bare Cu(111) slab, C atom (in C10H14CuO4; bonded to O and 2 C; one of 4 alike) of the adsorbed product of the step Cu(acac)2 → Cu(acac)* + acac*, 1.14 nm⁻² coverage by r²SCAN+rVV10 (remark: the product may have lower forms) → bond length C-O 1.25 Å, shortest bond length C-C 1.44 Å, longest bond length C-C 1.50 Å, height above the adsorbate-free surface's top heavy atom 2.8 Å
hydroxylated monoclinic HfO2 (-111) facet with 2.3 terminal OH and 2.3 μ-OH groups per nm², C atom (in C8H10O2Ru; bonded to O and Ru; one of 2 alike) of the adsorbed product of the step Ru(dmbd)(CO)3 → Ru(dmbd)(CO)2* + CO (dmbd = 2,3-dimethylbutadiene), 0.76 nm⁻² coverage by r²SCAN+rVV10 (remark: the product may have lower forms) → bond length C-O 1.15 Å, bond length C-Ru 1.88 Å, height above the adsorbate-free surface's top heavy atom 2.7 Å
alpha-Al2O3 (R-3c), C–Si complex (C_O–Si_Al), charge state +2, C1 symmetry by RPBE at r²SCAN's lattice → bond length C-O (at the defect, 80-site cell, one k-point) 1.574 Å, mean distance from Si to 3 O neighbours (for the defect's Si, 80-site cell, one k-point) 1.789 Å
pristine MgO (100) facet, C atom (bonded to O and Co; one of 2 alike) of intact adsorbed CoCp(CO)2, 0.71 nm⁻² coverage by r²SCAN+rVV10 → bond length C-O 1.16 Å, bond length C-Co 1.71 Å, height above the adsorbate-free surface's top heavy atom 2.9 Å